| Compound | Symmetry | Theory | Calculated band gap [eV] |
|---|---|---|---|
| Sn2AgYS4 | P2/m, #10 | HSE06 | 1.14 |